Relaxed structures from a DFT study of these cases:
- C on O's site with added H near the interface of amorphous Al2O3 on amorphous InGa3Zn2O8
- C on O's site near the interface of amorphous Al2O3 on amorphous InGa3Zn2O8

They can include metastable forms and reference structures, such as a clean host or a free molecule. Learned potentials proposed many of the starting structures, and made any amorphous part.

A periodic cell (Al52CGa30HIn10O157Zn20, charge +2, net moment 1 μB), relaxed in r2SCAN:
271
Lattice="11 0 0 0 11 0 0 0 25.3497" pbc="T T T"
Ga 8.338 3.902 0.213
O 7.814 9.391 0.235
O 0.261 9.918 0.275
In 2.508 3.93 0.418
Zn 7.456 0.34 0.692
Zn 3.577 0.695 0.69
O 5.574 7.214 0.712
Ga 9.555 9.126 0.901
Ga 5.524 5.262 0.999
Ga 3.434 7.369 1.03
O 8.904 5.476 1.148
O 5.767 3.232 1.223
O 3.663 5.49 1.175
In 10.942 6.213 1.21
O 1.497 7.74 1.202
O 8.996 2.84 1.594
O 2.976 2.32 1.681
Zn 10.943 2.896 1.668
O 3.287 10.101 1.732
O 0.354 1.008 1.752
Zn 1.427 9.726 1.884
O 8.958 10.579 2.12
O 6.243 0.426 2.23
O 0.74 4.517 2.33
O 9.834 7.824 2.302
Ga 6.024 2.177 2.664
Zn 8.259 6.448 2.728
O 3.912 7.826 2.844
O 5.972 5.554 2.852
Ga 10.259 0.421 3.13
Zn 8.722 3.75 3.221
O 7.23 8.008 3.179
In 7.267 10.038 3.434
Ga 2.813 2.061 3.463
Ga 5.593 7.316 3.463
Ga 3.846 9.876 3.456
O 0.362 9.877 3.591
O 4.625 2.63 3.914
O 0.919 6.777 3.949
Ga 10.678 8.127 3.919
O 7.28 2.596 3.951
Zn 4.739 4.662 3.985
O 2.905 0.39 4.132
Ga 1.221 4.861 4.071
O 9.994 1.887 4.28
O 8.749 5.301 4.283
Zn 2.76 7.19 4.415
O 5.415 9.746 4.407
O 1.717 2.982 4.581
O 3.057 5.253 4.753
O 8.596 10.756 4.899
O 2.956 8.971 5.108
Zn 1.601 10.404 5.084
Ga 8.277 1.603 5.18
O 5.127 7.209 5.302
Ga 5.416 2.531 5.627
O 9.967 8.086 5.595
O 5.875 4.337 5.739
Zn 10.758 2.886 5.832
O 0.456 4.732 5.809
Ga 4.648 8.919 6.007
O 6.612 1.227 6.084
In 7.87 4.99 6.157
O 8.77 2.91 6.519
In 2.386 3.975 6.526
Zn 10.705 6.405 6.465
In 9.035 9.618 6.612
Zn 4.815 5.872 6.651
O 0.567 10.487 6.663
O 3.988 2.541 6.819
O 4.548 10.533 7.043
O 7.018 9.216 7.152
O 1.205 7.279 7.33
Ga 6.345 10.929 7.393
O 1.037 2.534 7.472
O 9.203 5.803 7.477
Zn 1.641 0.696 7.715
Ga 0.78 8.964 7.701
O 6.41 5.994 7.786
O 3.359 5.317 7.863
O 4.304 8.106 7.856
O 8.741 0.253 7.999
Ga 4.46 2.034 8.529
In 8.186 2.233 8.502
Zn 2.692 7.133 8.539
O 10.064 9.03 8.518
O 6.162 1.294 8.714
Ga 3.936 9.886 8.725
In 6.279 7.929 8.752
O 2.106 9.498 8.862
O 3.175 0.833 9.032
Ga 6.029 4.882 9.212
Zn 9.219 5.045 9.21
Ga 0.627 2.728 9.303
O 7.542 3.991 9.437
O 0.316 0.73 9.525
O 4.713 3.539 9.537
O 9.879 3.144 9.579
O 1.604 4.35 9.614
Ga 9.647 10.843 9.645
O 5.561 9.765 9.664
Ga 3.393 4.797 9.821
Ga 9.537 7.955 9.947
O 7.804 7.409 10.036
O 4.869 6.144 10.05
O 10.146 6.302 10.435
Zn 1.87 10.945 10.357
O 8.31 0.972 10.501
Zn 6.361 0.331 10.553
O 2.178 7.064 10.572
O 9.894 9.491 11.022
In 0.88 5.529 11.247
O 3.076 9.873 11.322
H 2.328 2.965 11.426
C 1.342 2.508 11.499
In 9.207 2.521 11.669
O 0.345 3.413 11.806
Zn 8.021 6.311 11.757
O 3.426 4.911 11.894
Ga 4.529 6.457 11.885
Ga 2.246 8.368 11.921
O 5.283 0.998 12.028
O 8.484 4.465 12.181
O 6.206 6.855 12.415
Zn 4.174 10.555 12.822
O 10.216 0.992 12.893
Ga 1.063 1.174 12.915
Ga 9.895 9.145 12.87
O 3.631 7.677 12.994
O 8.521 7.905 12.984
O 0.657 8.271 12.972
Ga 6.133 1.928 13.325
O 0.546 5.562 13.302
O 5.995 3.75 13.501
O 2.142 10.867 13.534
O 7.984 2.12 13.567
Zn 4.098 4.175 13.567
Ga 6.762 8.216 13.553
O 6.199 9.988 13.709
Al 7.874 4.071 13.797
O 1.214 2.6 14.064
Al 0.21 4.048 14.115
Al 0.708 7.021 14.273
O 9.73 9.99 14.5
Ga 9.405 0.911 14.644
O 9.538 3.909 14.648
O 7.553 5.59 14.75
O 4.259 5.709 14.918
Al 3.817 7.533 14.878
O 5.465 1.379 15.031
O 5.835 7.598 15.102
O 2.153 6.8 15.186
O 3.525 9.328 15.151
Al 2.122 10.424 15.236
Al 6.369 10.841 15.27
O 3.328 3.425 15.374
O 10.371 7.221 15.362
Al 5.927 5.768 15.571
Al 1.538 2.498 15.83
O 0.946 4.314 15.773
Al 2.636 5.13 15.798
Al 8.794 6.452 15.768
O 7.971 0.365 15.85
O 2.352 0.958 16.042
O 10.504 1.851 15.972
Al 10.022 8.944 15.999
O 0.758 9.598 16.037
Al 4.79 2.693 16.119
O 8.327 8.186 16.104
O 5.841 4.114 16.407
Al 9.686 3.436 16.454
O 5.811 9.773 16.529
Al 6.679 8.196 16.765
O 8.993 5.107 16.936
Al 4.166 9.329 16.865
O 8.04 2.806 17.012
O 4.085 7.596 16.981
O 6.742 6.339 17.162
Al 7.302 4.398 17.397
Al 7.962 1.123 17.488
O 4.389 1.951 17.633
O 2.671 5.267 17.555
O 2.931 10.196 17.616
O 1.624 2.588 17.735
Al 1.205 9.601 17.789
Al 2.759 1.029 17.916
Al 2.927 6.929 18.137
O 10.275 9.096 18.074
O 10.363 3.437 18.184
O 1.482 7.927 18.225
O 6.565 0.54 18.361
O 9.421 0.772 18.428
Al 1.306 4.327 18.35
Al 10.976 1.777 18.494
O 0.207 5.698 18.545
O 6.931 8.496 18.499
O 0.974 0.216 18.55
Al 9.547 5.028 18.946
Al 10.838 7.4 18.945
Al 7.328 6.793 18.964
O 9.083 6.835 19.047
O 7.563 4.771 19.105
Al 5.21 1.525 19.204
Al 9.544 10.234 19.329
O 4.72 9.333 19.54
Al 6.437 9.976 19.503
O 3.46 0.937 19.646
O 3.532 6.763 19.76
O 6.035 2.873 20.136
O 1.97 4.241 20.064
O 6.023 6.423 20.111
O 0.547 1.904 20.208
O 8.071 10.144 20.23
Al 1.068 0.161 20.461
Al 6.197 4.672 20.549
O 5.734 0.421 20.642
Al 4.944 7.823 20.578
O 2.172 9.746 20.569
O 9.862 4.699 20.672
O 0.262 7.477 20.663
O 10.539 10.307 20.749
Al 3.86 10.467 20.667
Al 3.018 5.486 20.843
Al 1.372 3.021 21.237
O 4.441 4.579 21.395
O 6.323 8.722 21.391
Al 6.637 1.773 21.497
Al 1.793 8.159 21.525
Al 0.121 5.818 21.554
O 1.881 6.26 21.936
O 3.67 8.217 21.853
Al 7.699 9.619 21.885
O 8.317 2.351 21.957
O 7.25 4.872 22.038
Al 8.928 4.197 22.129
O 2.749 2.442 22.246
O 1.07 0.425 22.258
O 0.498 3.992 22.386
O 3.967 10.929 22.489
Al 10.7 10.194 22.581
Al 4.194 3.37 22.665
O 9.168 9.071 22.715
O 7.174 0.138 22.838
O 9.851 6.03 22.779
O 5.68 2.431 22.853
Al 2.54 0.823 23.045
O 0.891 8.843 23.029
Al 6.63 5.771 23.445
O 5.07 6.421 23.38
Al 8.532 1.418 23.476
Al 9.309 7.481 23.54
Al 4.254 7.924 23.47
Al 5.436 10.838 23.52
O 10.016 0.498 23.875
O 9.308 3.736 23.926
O 7.63 7.135 24.016
Al 0.074 3.979 24.061
O 5.467 9.15 24.069
O 4.086 3.49 24.425
O 2.95 8.042 24.648
O 2.142 0.558 24.704
Al 5.738 2.62 24.784
O 6.668 4.601 24.833
Al 1.122 8.412 24.78
O 5.181 0.864 24.936
O 7.56 1.952 24.876
O 0.946 5.185 24.992
O 10.32 7.728 24.982
Al 6.621 8.209 25.046
O 0.565 2.616 25.075
Al 0.43 0.772 25.226

A periodic cell (Al52CGa30HIn10O157Zn20, charge -1), relaxed in r2SCAN:
271
Lattice="11 0 0 0 11 0 0 0 25.3497" pbc="T T T"
Ga 8.36 3.922 0.215
O 7.865 9.382 0.221
O 0.278 9.909 0.272
In 2.497 3.911 0.431
Zn 7.589 0.34 0.708
Zn 3.578 0.713 0.685
O 5.609 7.204 0.736
Ga 5.534 5.241 0.943
Ga 9.584 9.095 0.929
Ga 3.422 7.35 0.991
O 3.677 5.48 1.138
O 8.946 5.482 1.144
O 5.761 3.202 1.186
O 1.506 7.738 1.192
In 10.984 6.196 1.262
O 8.98 2.842 1.589
O 2.966 2.313 1.691
Zn 10.93 2.86 1.719
O 3.283 10.127 1.714
O 0.352 0.976 1.765
Zn 1.431 9.746 1.901
O 9.004 10.569 2.117
O 6.298 0.377 2.168
O 0.776 4.471 2.337
O 9.886 7.818 2.341
Ga 6.064 2.12 2.6
O 3.933 7.84 2.749
O 6.031 5.525 2.766
Zn 8.313 6.442 2.754
O 7.272 8.037 3.05
Ga 10.293 0.374 3.197
Zn 8.715 3.741 3.242
Ga 5.637 7.316 3.261
Ga 3.854 9.888 3.43
Ga 2.847 2.041 3.481
In 7.32 10.046 3.466
O 0.417 9.854 3.631
O 4.68 2.564 3.85
O 7.325 2.501 3.891
Zn 4.813 4.601 3.895
O 0.985 6.743 3.85
Ga 10.749 8.091 3.969
O 2.877 0.364 4.131
Ga 1.297 4.84 4.081
O 10.069 1.92 4.256
O 8.764 5.296 4.282
Zn 2.834 7.154 4.3
O 5.444 9.774 4.333
O 1.778 2.983 4.598
O 3.143 5.238 4.634
O 8.769 10.73 4.86
O 2.994 8.929 5.016
O 5.207 7.237 5.106
Ga 8.373 1.585 5.164
Zn 1.656 10.36 5.188
Ga 5.55 2.489 5.54
O 5.977 4.297 5.584
O 10.109 8.043 5.659
O 0.578 4.777 5.837
Zn 10.768 2.962 5.875
Ga 4.681 8.867 5.924
O 6.714 1.147 6.002
In 7.879 5.062 6.204
O 8.801 2.941 6.445
Zn 4.861 5.878 6.366
In 2.481 3.897 6.553
O 4.118 2.498 6.707
Zn 10.858 6.408 6.662
In 9.251 9.642 6.681
O 0.692 10.311 6.798
O 4.655 10.467 6.91
O 7.213 9.2 7.167
Ga 6.421 10.851 7.328
O 1.008 2.539 7.451
O 9.256 5.828 7.478
O 6.376 6.063 7.595
O 1.375 7.15 7.641
O 3.682 5.163 7.69
O 4.28 8.105 7.737
Zn 1.509 0.672 7.919
O 8.926 0.331 7.976
Ga 0.97 8.851 7.994
Ga 4.526 2.007 8.429
In 8.148 2.302 8.433
O 6.227 1.258 8.595
O 10.182 9.034 8.598
Ga 3.963 9.844 8.597
Zn 3.014 6.753 8.728
In 6.27 7.866 8.724
O 3.296 0.73 8.78
Ga 5.533 4.89 8.93
O 7.218 4.08 9.061
O 2.177 9.564 9.15
Ga 0.442 2.824 9.264
Zn 8.907 5.214 9.258
O 9.709 3.32 9.477
O 5.619 9.773 9.543
O 0.345 0.937 9.627
O 4.561 3.392 9.614
Ga 9.743 10.948 9.685
O 1.693 4.07 9.785
O 4.908 6.384 9.885
O 7.864 7.301 9.948
Ga 9.567 7.972 10.001
O 10.254 6.331 10.335
Zn 6.495 0.328 10.401
O 8.349 1.058 10.435
Zn 2.432 0.182 10.562
Ga 3.127 3.352 10.838
O 2.365 7.024 10.785
O 9.781 9.542 11.046
In 0.914 5.489 11.216
O 3.38 9.704 11.505
In 9.139 2.643 11.616
C 2.609 1.749 11.699
Zn 7.71 6.313 11.678
Ga 4.248 6.512 11.665
O 10.906 3.69 11.903
O 5.617 0.943 11.986
O 3.527 4.793 11.988
O 8.14 4.498 12.128
Ga 2.224 8.451 12.108
O 5.965 6.987 12.316
H 3.421 1.447 12.371
Zn 4.746 10.292 12.594
O 10.21 1.184 12.832
Ga 1.099 1.359 12.824
Ga 9.858 9.108 12.862
O 8.448 7.851 12.959
O 0.553 8.175 12.959
O 3.456 7.494 13.143
Ga 6.159 1.957 13.363
O 0.81 5.537 13.375
O 1.485 10.681 13.491
O 7.989 2.197 13.649
Al 0.043 3.992 13.635
Ga 6.708 8.11 13.576
O 5.918 3.738 13.673
Zn 4.017 4.199 13.71
Al 7.805 4.11 13.821
O 6.264 9.929 13.771
O 1.128 2.723 14.111
Al 0.705 6.982 14.305
O 9.628 10.018 14.438
Ga 9.423 0.976 14.558
O 9.543 4.086 14.592
O 7.455 5.61 14.79
Al 3.696 7.485 14.94
O 5.446 1.361 15.042
O 4.157 5.686 15.081
O 5.754 7.574 15.127
O 3.341 9.316 15.132
Al 1.904 10.413 15.116
O 10.296 7.249 15.296
Al 6.382 10.856 15.303
O 2.04 6.799 15.393
O 3.236 3.408 15.463
Al 5.839 5.744 15.647
Al 8.758 6.456 15.725
Al 1.399 2.463 15.843
O 7.985 0.368 15.852
Al 2.512 5.094 15.9
Al 9.923 8.966 15.906
O 2.249 0.903 16.005
O 10.469 1.875 15.953
Al 4.744 2.687 16.121
O 8.249 8.187 16.091
O 0.624 9.6 16.092
O 0.829 4.246 16.181
Al 9.847 3.576 16.394
O 5.811 4.086 16.487
O 5.724 9.796 16.518
Al 6.573 8.191 16.748
Al 4.048 9.387 16.762
O 8.117 2.857 16.948
O 8.993 5.169 16.944
O 4.066 7.663 17.015
O 6.681 6.344 17.201
Al 8.012 1.188 17.441
Al 7.331 4.386 17.381
O 4.344 1.906 17.62
O 2.686 5.28 17.643
O 2.893 10.187 17.696
O 1.58 2.488 17.806
Al 1.136 9.594 17.811
Al 2.711 1.004 17.911
O 10.336 3.447 18.24
Al 1.209 4.324 18.224
Al 2.909 6.962 18.154
O 10.23 9.081 18.182
O 6.583 0.605 18.314
O 1.451 7.935 18.269
O 9.387 0.787 18.485
O 6.894 8.53 18.465
O 0.908 0.18 18.62
Al 10.954 1.784 18.557
O 0.161 5.724 18.586
Al 7.298 6.823 18.938
Al 9.518 5.037 18.976
Al 10.793 7.421 18.98
O 7.558 4.753 19.101
O 9.035 6.841 19.117
Al 5.181 1.549 19.188
Al 6.434 10.064 19.379
Al 9.507 10.235 19.372
O 3.456 0.935 19.664
O 4.785 9.348 19.658
O 3.524 6.806 19.783
O 1.92 4.24 20.031
O 6.002 2.904 20.118
O 6.015 6.436 20.098
O 8.005 10.058 20.241
O 0.505 1.883 20.278
Al 1.026 0.142 20.5
Al 6.193 4.693 20.522
O 5.772 0.459 20.612
Al 4.959 7.824 20.644
O 2.155 9.739 20.605
O 9.842 4.691 20.702
O 0.234 7.486 20.701
Al 3.833 10.47 20.676
Al 2.983 5.475 20.784
O 10.475 10.33 20.813
Al 1.365 3.04 21.221
O 4.419 4.6 21.377
Al 6.617 1.813 21.469
Al 1.787 8.139 21.54
Al 0.11 5.813 21.553
O 6.301 8.559 21.643
O 1.873 6.241 21.92
O 3.65 8.205 21.892
Al 7.66 9.553 21.907
O 8.298 2.34 21.964
O 7.236 4.878 22.031
Al 8.912 4.195 22.146
O 2.744 2.443 22.236
O 1.07 0.387 22.299
O 0.505 3.989 22.402
O 3.979 10.931 22.486
Al 10.682 10.172 22.618
Al 4.178 3.396 22.655
O 9.153 9.053 22.741
O 5.676 2.464 22.834
O 9.854 6.03 22.797
O 7.16 0.097 22.852
Al 2.546 0.828 23.046
O 0.875 8.817 23.046
Al 6.632 5.781 23.44
O 5.053 6.388 23.45
Al 8.497 1.358 23.457
Al 4.28 7.919 23.483
Al 5.435 10.81 23.535
Al 9.312 7.472 23.568
O 9.997 0.482 23.891
O 9.306 3.754 23.928
Al 0.072 3.981 24.072
O 7.636 7.118 24.05
O 5.442 9.153 24.161
O 4.076 3.497 24.416
O 2.949 8.032 24.635
O 2.14 0.582 24.707
Al 5.737 2.606 24.759
O 6.688 4.591 24.818
Al 1.12 8.398 24.79
O 5.142 0.883 24.898
O 7.559 1.924 24.859
O 0.953 5.181 25.004
O 10.327 7.712 25.007
O 0.539 2.613 25.095
Al 6.646 8.213 25.078
Al 0.429 0.768 25.24

A periodic cell (Al52CGa30HIn10O157Zn20, charge -1), relaxed in r2SCAN:
271
Lattice="11 0 0 0 11 0 0 0 25.3497" pbc="T T T"
Ga 8.34 3.89 0.214
O 7.842 9.362 0.205
O 0.259 9.887 0.26
In 2.485 3.885 0.422
Zn 7.548 0.32 0.704
Zn 3.577 0.667 0.673
O 5.586 7.178 0.721
Ga 9.559 9.075 0.912
Ga 5.517 5.226 0.953
Ga 3.401 7.323 1
O 3.657 5.452 1.142
O 8.916 5.45 1.142
O 5.754 3.184 1.193
In 10.951 6.173 1.248
O 1.481 7.71 1.189
O 8.952 2.808 1.596
O 0.322 0.959 1.75
O 2.959 2.277 1.669
Zn 10.9 2.841 1.69
O 3.26 10.082 1.702
Zn 1.405 9.706 1.889
O 8.954 10.542 2.11
O 6.252 0.347 2.166
O 0.753 4.443 2.313
O 9.832 7.785 2.31
Ga 6.014 2.09 2.605
O 5.981 5.505 2.79
Zn 8.264 6.393 2.751
O 3.892 7.8 2.77
O 7.227 7.99 3.084
Ga 10.245 0.358 3.162
Zn 8.687 3.665 3.267
Ga 5.588 7.286 3.328
Ga 3.807 9.839 3.428
Ga 2.805 2.003 3.455
In 7.258 10.005 3.461
O 0.349 9.818 3.584
O 4.629 2.531 3.853
O 7.256 2.455 3.921
Zn 4.748 4.568 3.894
O 0.909 6.705 3.855
Ga 10.673 8.063 3.946
O 2.827 0.326 4.102
Ga 1.239 4.795 4.064
O 9.988 1.877 4.246
O 8.708 5.238 4.284
Zn 2.754 7.124 4.324
O 5.384 9.732 4.351
O 1.729 2.933 4.571
O 3.075 5.202 4.627
O 8.674 10.695 4.868
O 2.913 8.907 5.02
Zn 1.57 10.353 5.131
Ga 8.291 1.528 5.19
O 5.125 7.213 5.156
Ga 5.492 2.45 5.549
O 5.905 4.266 5.595
O 9.968 7.987 5.606
O 0.491 4.689 5.805
Zn 10.707 2.876 5.855
Ga 4.585 8.85 5.959
O 6.643 1.12 6.081
In 7.811 4.998 6.197
Zn 4.786 5.835 6.396
O 8.743 2.875 6.468
In 2.41 3.852 6.532
Zn 10.733 6.335 6.553
O 0.458 10.287 6.64
O 4.056 2.472 6.712
In 9.143 9.613 6.67
O 4.525 10.452 6.936
O 7.109 9.191 7.16
O 0.952 2.428 7.419
O 1.315 7.076 7.417
Ga 6.279 10.811 7.413
O 9.188 5.752 7.475
O 6.312 6.027 7.619
O 3.569 5.141 7.686
Ga 0.829 8.753 7.749
Zn 1.434 0.521 7.845
O 4.191 8.073 7.783
O 8.909 0.284 8.061
Ga 4.464 2 8.44
In 8.071 2.233 8.457
O 10.102 8.871 8.481
Ga 3.833 9.829 8.644
O 6.152 1.241 8.667
Zn 2.859 6.715 8.666
In 6.188 7.862 8.724
O 3.207 0.768 8.826
O 1.984 9.661 8.787
Ga 5.531 4.891 8.966
O 7.185 4.033 9.09
Ga 0.399 2.764 9.199
Zn 8.841 5.12 9.242
O 9.671 3.23 9.491
O 5.549 9.794 9.479
O 4.525 3.42 9.588
O 0.325 0.899 9.694
O 1.606 4.053 9.729
Ga 9.672 10.95 9.761
O 4.899 6.376 9.936
Ga 9.479 7.949 9.931
O 7.749 7.404 9.994
O 10.009 6.264 10.412
Zn 2.169 0.321 10.475
Zn 6.356 0.257 10.519
O 8.258 1.006 10.527
O 2.043 6.972 10.542
Ga 3.092 3.452 10.778
O 9.818 9.504 10.998
In 0.741 5.435 11.146
O 3.09 9.71 11.162
C 2.614 1.851 11.679
In 9.125 2.581 11.654
Zn 7.891 6.311 11.712
Ga 4.502 6.438 11.747
Ga 2.189 8.303 11.839
O 10.899 3.617 11.943
O 3.586 4.809 11.989
O 5.441 0.864 12.084
O 8.165 4.446 12.144
O 6.134 6.912 12.425
H 3.313 1.909 12.533
Zn 3.744 10.965 12.492
Ga 1.102 1.482 12.823
Ga 9.887 9.116 12.845
O 10.285 1.091 12.856
O 3.513 7.526 12.945
O 8.559 7.819 12.976
O 0.643 8.297 12.964
O 0.691 5.614 13.294
Ga 6.192 1.824 13.405
O 1.964 10.91 13.498
O 8.03 2.121 13.645
Ga 6.805 8.22 13.568
O 5.959 3.634 13.67
Al 0.036 4.04 13.66
Zn 4.091 4.16 13.701
Al 7.799 4.071 13.831
O 6.619 10.001 13.82
O 1.17 2.798 14.119
Al 0.734 7.044 14.259
O 9.736 10.011 14.448
Ga 9.458 0.937 14.598
O 9.543 4.053 14.607
O 7.49 5.587 14.796
Al 3.768 7.502 14.776
O 4.219 5.707 14.991
O 5.523 1.335 15.119
O 5.787 7.604 15.099
O 3.422 9.282 15.115
Al 2.041 10.438 15.155
O 2.123 6.804 15.265
O 10.366 7.259 15.319
Al 6.498 10.83 15.334
O 3.297 3.427 15.455
Al 5.877 5.785 15.631
Al 8.806 6.462 15.702
O 8.09 0.361 15.924
Al 1.442 2.5 15.855
Al 2.576 5.126 15.87
Al 9.983 8.97 15.942
O 2.304 0.948 16.026
O 10.528 1.888 15.957
Al 4.802 2.695 16.13
O 8.298 8.181 16.082
O 0.714 9.623 16.05
O 0.882 4.282 16.162
Al 9.857 3.571 16.402
O 5.834 4.12 16.476
O 5.782 9.795 16.541
Al 6.623 8.194 16.742
Al 4.119 9.343 16.756
O 9.032 5.182 16.939
O 8.135 2.875 16.954
O 4.149 7.643 17.064
O 6.723 6.357 17.19
Al 7.356 4.422 17.364
Al 8.048 1.214 17.479
O 4.379 1.947 17.638
O 2.724 5.307 17.618
O 2.952 10.197 17.64
O 1.62 2.516 17.808
Al 1.204 9.609 17.78
Al 2.758 1.022 17.905
O 10.262 9.098 18.109
O 10.37 3.455 18.226
Al 1.249 4.346 18.202
Al 2.961 6.973 18.165
O 1.491 7.947 18.243
O 6.614 0.619 18.327
O 9.431 0.805 18.504
Al 10.997 1.795 18.544
O 6.943 8.536 18.466
O 0.962 0.187 18.595
O 0.195 5.735 18.566
Al 7.331 6.83 18.938
Al 9.549 5.05 18.956
Al 10.833 7.428 18.953
O 7.582 4.774 19.09
O 9.073 6.858 19.107
Al 5.212 1.558 19.192
Al 9.532 10.23 19.346
Al 6.461 10.064 19.371
O 3.486 0.932 19.655
O 4.813 9.347 19.657
O 3.534 6.81 19.805
O 1.934 4.252 20.026
O 6.033 2.91 20.119
O 6.035 6.441 20.092
O 8.034 10.069 20.234
O 0.534 1.875 20.265
Al 1.055 0.134 20.481
Al 6.215 4.698 20.514
O 5.791 0.462 20.618
O 2.188 9.737 20.589
O 9.861 4.693 20.68
O 0.271 7.485 20.675
Al 4.981 7.825 20.651
Al 3.865 10.474 20.671
Al 2.998 5.474 20.796
O 10.513 10.298 20.778
Al 1.375 3.044 21.209
O 4.433 4.591 21.373
Al 6.634 1.819 21.472
Al 0.124 5.816 21.535
Al 1.812 8.137 21.53
O 6.323 8.563 21.64
O 1.881 6.235 21.931
O 3.666 8.207 21.898
Al 7.678 9.559 21.896
O 8.313 2.336 21.966
O 7.251 4.872 22.026
Al 8.936 4.205 22.138
O 2.747 2.438 22.228
O 1.079 0.374 22.282
O 0.497 3.975 22.393
O 3.989 10.932 22.481
Al 4.185 3.387 22.65
Al 10.698 10.157 22.594
O 9.167 9.044 22.724
O 5.684 2.459 22.835
O 9.852 6.025 22.767
O 7.172 0.086 22.857
Al 2.549 0.821 23.037
O 0.887 8.806 23.035
Al 6.63 5.758 23.439
O 5.054 6.375 23.432
Al 8.503 1.349 23.456
Al 9.303 7.459 23.549
Al 4.269 7.898 23.492
Al 5.442 10.794 23.529
O 10.005 0.469 23.874
O 9.303 3.758 23.931
O 7.633 7.097 24.044
Al 0.069 3.964 24.064
O 5.429 9.136 24.158
O 4.069 3.478 24.412
O 2.935 8 24.639
O 2.135 0.559 24.695
Al 5.732 2.597 24.758
O 6.668 4.567 24.817
Al 1.107 8.372 24.779
O 5.15 0.865 24.897
O 7.56 1.914 24.858
O 0.944 5.164 24.997
O 10.317 7.69 24.988
O 0.534 2.592 25.082
Al 6.629 8.185 25.067
Al 0.422 0.745 25.224
